First-principles data

| Crystal | Symmetry | experiment | Theory | Result |
|---|---|---|---|---|
| Mg3Zr5 | I4/mmm | - | r2SCAN | density 4.90 g/cm³; cohesive energy 4.12 eV/atom; states at Fermi level 0.90 per eV per atom |
| Fe2CrO4 | Imma | - | r2SCAN+U | density 5.02 g/cm³ |
| OsPS | P21/c | density 9.24 g/cm³ (arsenopyrite type, 298 K, X-ray density) | r2SCAN | density 9.12 g/cm³; cohesive energy 5.46 eV/atom |
| BaTa2O6 | Pbam | BaTa2O6 (hexagonal, P6/mmm): density 7.65 g/cm³ (experimental density) | r2SCAN | density 7.93 g/cm³; energy above competing phases -47 meV/atom; cohesive energy 7.17 eV/atom |
| mariinskite (BeCr2O4) | - | density 4420 kg/m³ | r2SCAN+U | density 4.63 g/cm³; energy above competing phases -15 meV/atom |
| Nb2CuC | P63/mmc | - | r2SCAN | density 7.77 g/cm³; energy above competing phases 192 meV/atom; cohesive energy 6.34 eV/atom; states at Fermi level 0.64 per eV per atom |
| Bi3ThO4F5 | P4 | - | r2SCAN | density 8.75 g/cm³; energy above competing phases 57 meV/atom; cohesive energy 4.83 eV/atom |
| KB6 | Pm-3m | density 2.28 g/cm³ (cubic) | r2SCAN | density 2.31 g/cm³; energy above competing phases -8 meV/atom; cohesive energy 5.51 eV/atom; states at Fermi level 0.17 per eV per atom |